First-principles data

At the AM05 level, YTiNO2 (space group I212121) (remark: doubtful: it includes the strain energy of another functional's geometry) shows a formation energy per atom of -2.68 eV atom⁻¹.

At the r2SCAN level, K2Cu2STe (space group Amm2) shows a formation energy per atom of -0.76 eV atom⁻¹.

According to LDA, TiSTe (space group P2/m) has a formation energy per atom of -1.16 eV atom⁻¹.

According to mBEEF, InAl7As7P (space group Cm) (remark: doubtful: it includes the strain energy of another functional's geometry) has a formation energy per atom of -0.62 eV atom⁻¹.

At the r2SCAN level, PtRuNi2Al4 (space group Amm2) shows a formation energy per atom of -0.81 eV atom⁻¹.

At the r2SCAN level, BaPt2P (space group I41/amd) shows a formation energy per atom of -1.05 eV atom⁻¹.

At the SevenNet-l3i5 (machine-learned potential) level, NpIn3 (space group Pm-3m) shows a formation energy per atom of -0.01 eV atom⁻¹.

According to SG4, Sn6In6P2N (space group C2/m) (remark: doubtful: it includes the strain energy of another functional's geometry) has a formation energy per atom of 0.06 eV atom⁻¹.

According to MACE-MPA-0 (machine-learned potential), Cs2CdSnTeSe3 (space group Cm) has a formation energy per atom of -0.80 eV atom⁻¹.

According to BEEF-vdW, Bi9Se4S2 (space group P-1) (remark: doubtful: it includes the strain energy of another functional's geometry) has a formation energy per atom of -0.19 eV atom⁻¹.

At the r2SCAN+rVV10 level, Sn2Zn5S7 (space group R3m) shows a formation energy per atom of -0.79 eV atom⁻¹.

At the MACE-MPA-0 (machine-learned potential) level, tin dioxide (SnO2) (space group C2/m) shows a formation energy per atom of -1.78 eV atom⁻¹. As measured, SnO2 (P42/mnm) has a formation enthalpy of -579 kJ/mol (298 K).